Calculated properties

a-Si3N4 with 4.3 NH2/nm² and 4.3 NH/nm², reaction [C2H3O2]* + Mo(NtBu)2(NMe2)2 → NMe2* + [C2H3O2]Mo(NtBu)2(NMe2) (Mo(NtBu)2(NMe2)2 = bis(tert-butylimido)bis(dimethylamido)molybdenum) at a full inhibitor layer of acetic acid (bound by AcOH + NH2* → C2H3O2* + NH3; 4.3 per nm²), simulation cell cross-section 1.16 nm² by optB88-vdW//r2SCAN+rVV10 (remark: not checked against measurements; its edge-sharing tetrahedra may be unusually reactive; one patch of a glass that a learned potential made; other bonds change too; the slab has a lower form) -> reaction energy (from the separated reactants to the adsorbed products) 0.12 eV, reaction energy (from the separated reactants to the separated products) 1.25 eV
bare Mo(110), H2 adsorbed on a full inhibitor layer of ethanol (bound by EtOH → C2H5O* + ½ H2; 5.9 per nm²), 1.54 nm² cell by rev-vdW-DF2//r2SCAN+rVV10 (remark: r2SCAN+rVV10 missed its lab check on layers' densities and losses; the reference surface relaxed to a lower form) -> molecular adsorption energy (negative if bound) -0.05 eV
gas-phase dissociative electron attachment e⁻ + TiCl2(OEt) → TiCl2 + OEt⁻ by ωB97M-V//ωB97X-D3(BJ) (remark: not checked against measurements) -> thermochemical threshold energy at 0 K 2.86 eV
amorphous 2:2:1 indium-gallium-zinc oxide, O atom (bonded to 1 In and 2 Zn; 1.82 Å from the defect) at interstitial H (charge -1; as a hydroxyl; nearest metals Zn at 2.5 Å, In at 2.6 Å, In at 2.6 Å, Zn at 2.9 Å and Ga at 3.0 Å) by r²SCAN (remark: such values missed their lab check; a learned potential made the glass; metals trap two of the electrons, and in HSE06 such forms are almost never as stable as charge +1; includes a lasting rearrangement of the glass) -> quadrupole coupling C_Q of ¹⁷O 4.23 MHz, field-gradient asymmetry η 0.38
a shorted capacitor of polar (Pca21) Hf0.5Zr0.5O2 (001) between W(110) electrodes, 8 cation planes thick, ordered alloy, bcc W strained to fit the film, abrupt single-domain model, polarization counted from cubic fluorite, with Y in place of all the outermost cations and 1/2 O removed for each outermost cation at its top interface, polarized toward the top interface, planes counted from the interface that the polarization points away from by r2SCAN+rVV10 (remark: not checked against measurements) -> density of states at the Fermi level in cation plane 1 0.12 per eV per cation, density of states at the Fermi level in cation plane 2 0.0076 per eV per cation, density of states at the Fermi level in cation plane 3 0.00044 per eV per cation, density of states at the Fermi level in cation plane 4 4.5e-05 per eV per cation, density of states at the Fermi level in cation plane 5 7.1e-05 per eV per cation, density of states at the Fermi level in cation plane 6 0.00096 per eV per cation
amorphous InGaZnO4 generated with a cooling rate of 3 K/ps, Ga atom (bonded to 4 O; 3.10 Å from the defect) at an O vacancy holding one H (charge +1; as H on metal; the missing O was bonded to 1 In, 1 Ga and 2 Zn; nearest metals Zn at 1.8 Å, In at 2.2 Å, Zn at 2.3 Å, Zn at 3.0 Å and Ga at 3.1 Å) by LAK on r2SCAN geometries (remark: such values missed their lab check; a learned potential made the glass) -> quadrupole coupling C_Q of ⁷¹Ga -21.2 MHz
La on the Hf sublattice at the 180° domain boundary on (010) in polar orthorhombic HfO2 (Pca2_1, No. 29), locally Pbca boundary, tetragonal motif reversed, polar layers not offset, defect with charge -1 at (0, 0, 0) in the paraelectric parent cell, 106 Å² of boundary per defect by r2SCAN on r2SCAN+rVV10 geometries (remark: not checked against measurements; uncorrected for its images' field, which can attract the wall) -> binding energy to the wall (positive if they attract) 0.087 eV, size of its energy difference between the two domains 0.001 eV
thiophene adsorbed on amorphous SiO2 with 4.1 F per nm², coverage 0.69 per nm², intact by r2SCAN+rVV10 (remark: not checked against measurements; one small patch, and a learned potential made the glass; the surface is metastable, as it has a lower form) -> adsorption energy (negative if bound) -0.50 eV
amorphous 1:3:2 indium-gallium-zinc oxide, In atom (bonded to 5 O; 3.97 Å from the defect) at an O vacancy (charge +2; the missing O was bonded to 2 In, 1 Ga and 1 Zn; nearest metals Ga at 2.1 Å, In at 2.3 Å, Zn at 2.5 Å, In at 2.7 Å and Ga at 3.6 Å) by r²SCAN (remark: not checked against measurements; a learned potential made the glass; includes a lasting rearrangement of the glass; without the cell's charged background, about 0.2 eV higher per unit of positive charge; with the core hole its sign may differ) -> initial-state In 1s binding-energy shift (relative to its element's mean in the defect-free film) 0.12 eV, initial-state In 1s binding-energy shift (relative to the same atom without the defect) -0.19 eV
bulk rutile IrO2, stress tensor σ = 0 by r2SCAN+rVV10 (remark: not checked against measurements) -> lattice constant a 4.493 Å, lattice constant c 3.176 Å
Ru(CH2CHCHCH2)(PhEt) adsorbed on Ru(10-15), PhEt: ethylbenzene by detailed balance with unit sticking on optB88-vdW//rev-vdW-DF2 (remark: the same calculation in rev-vdW-DF2 missed its lab check on binding energies) -> log10 of the desorption rate constant in s⁻¹ (200 °C) -30.5, log10 of the desorption rate constant in s⁻¹ (300 °C) -22.2, log10 of the desorption rate constant in s⁻¹ (400 °C) -16.4
gas-phase reaction Ni(PMe3)3 → Ni(PMe3)2 + PMe3 by ωB97M-V//PBE0-D3(BJ) (remark: this method missed its lab check) -> bond dissociation enthalpy at 298 K 130.5 kJ/mol, Gibbs energy of reaction at 298 K and 1 bar 85 kJ/mol, Gibbs energy of reaction at 500 K and 1 bar 51 kJ/mol, Gibbs energy of reaction at 700 K and 1 bar 18 kJ/mol
amorphous 2:1:1 indium-gallium-zinc oxide, In atom (neighbours O at 2.05, 2.05, 2.15, 2.16 and 2.29 Å; nearest metal Zn at 2.98 Å; 5.14 Å from the defect) at an O vacancy (charge +1; the missing O was bonded to 2 In and 1 Ga; nearest metals Ga at 1.8 Å, In at 2.1 Å, In at 2.4 Å, In at 2.8 Å and Ga at 3.4 Å) by HSE06 on r2SCAN geometries (remark: a learned potential made the glass; this form is never the stable one in HSE06) -> net s spin on the atom (in its PAW sphere) 0.002 electrons, net p spin on the atom (in its PAW sphere) 0.002 electrons, net d spin on the atom (in its PAW sphere) 0.000 electrons
the gas-phase reaction WF6(NH2Me) → WF6 + MeNH2 by a collision-limit estimate on PBE0-D3(BJ) (remark: not checked against measurements) -> log10 of an upper bound on the high-pressure rate constant in s⁻¹ (200 °C) 11.5, log10 of an upper bound on the high-pressure rate constant in s⁻¹ (300 °C) 12.7
intermediate in the aqueous cleavage of the Si-Si bond of Si(SiH3)(SnH3)(OH)-SiH3 (a cluster model of SiGeSn) by HF2⁻, 3 further explicit waters, etchant at 1 mol/L, associative path; at this point: adduct by ωB97M-V/SMD//B3LYP-D4 -> Si-Si Wiberg bond order (bond to the leaving group) 0.95, intrinsic atomic orbital charge on the central Si 0.95 e, intrinsic atomic orbital charge on the leaving Si 0.33 e, Si-F Wiberg bond order (new bond) 0.48
gas-phase dissociative ionization e⁻ + Te(OH)(OMe) → Te(OMe) + OH⁺ + 2 e⁻ by PBE0-D3(BJ)//ωB97X-D3(BJ) (remark: not checked against measurements) -> thermochemical threshold energy at 0 K 15.72 eV
H-terminated Si(111) (one H per surface Si atom), etch step (*Si)GeH2F + H(g) → *Si• + GeH3F(g) (H• breaking the last Ge-Si back bond, from the Ge side), supercell cross-section 1.15 nm² by HSE06-D3(BJ)//r2SCAN+rVV10 with a ωB97M-V cluster correction (remark: r2SCAN+rVV10 missed its lab check on barriers; no saddle was found; semilocal DFT tends to lower or remove radicals' barriers) -> overall barrier (largest rise from any state to a later one, desorption included) 0.28 eV
non-crystalline Hf2Si2O5N2, reaction Hf-N + H2O → Hf-OH + H-N of one molecule with one Hf-N bond, single typical bond, r = 2.08 Å, nearest neighbors 5 O + 2 N for the attacked Hf and 1 Si + 2 Hf for the leaving N, θ = 106° and 122° to the bond at that N by r2SCAN on r2SCAN+rVV10 geometries (remark: barely checked against measurements; a learned potential made the glass; other bonds change too; probably about 0.2 eV too low, to judge by coupled cluster on molecules; the search is unsure in glasses with a metal; includes the molecule's move from another atom, where it may react more easily; the attacked bond doesn't fully break) -> activation barrier (from the molecule's lowest state beside the bond) 1.66 eV
amorphous In-Ga-Zn oxide (In:Ga:Zn = 1:1:2), Zn atom (bonded to 5 O; 2.64 Å from the defect) at interstitial H (charge +1; as a hydroxyl; nearest metals Zn at 2.4 Å, Zn at 2.6 Å, Zn at 2.9 Å, In at 2.9 Å and In at 3.4 Å) by r²SCAN (remark: not checked against measurements; a learned potential made the glass; without the cell's charged background, about 0.2 eV higher per unit of positive charge; with the core hole its sign may differ) -> initial-state Zn 1s binding-energy shift (relative to its element's mean in the defect-free film) 0.38 eV, initial-state Zn 1s binding-energy shift (relative to the same atom without the defect) 0.33 eV
BH3 + Cl → BH2 + HCl reaction with all species adsorbed on Cu(111) by RPBE//rev-vdW-DF2 (remark: not checked against measurements) -> reaction energy (each species adsorbed separately) 1.17 eV
SiMe3(NHSiMe3) adsorbed on bare monoclinic HfO2(-111), intact molecule, surface coverage 0.76 nm^-2 by HSE06-D3//r2SCAN+rVV10 (remark: not checked against measurements; at best metastable, as a reacted form is lower in r2SCAN+rVV10) -> adsorption energy (negative if bound) -1.71 eV
bare NiAl(110), N atom (bonded to 2 C and Si, and to Al of the surface; one of 2 alike) of intact adsorbed SiMe2(NMe2)2, coverage 1.08 per nm² by RPBE ΔSCF on r2SCAN+rVV10 geometries (remark: not checked against measurements; the hole is probably overscreened in this small cell) -> core-level N 1s binding-energy shift (relative to N bonded to 2 C and Si in gaseous SiMe2(NMe2)2, after adding the adsorbate-free surface's work function) 0.87 eV
the gas-phase dissociation Si(OMe)3(OAc)⁻ → Si(OMe)3 + OAc⁻ by ωB97M-V//ωB97X-D3(BJ) (remark: not checked against measurements; the ion is at best metastable) -> dissociation energy at 0 K 1.88 eV
gas-phase dissociation BMe(NMe2)2 → B(NMe2)2 + CH3 by ωB97M-V//ωB97X-D3(BJ) (remark: not checked against measurements) -> bond dissociation energy at 0 K 4.37 eV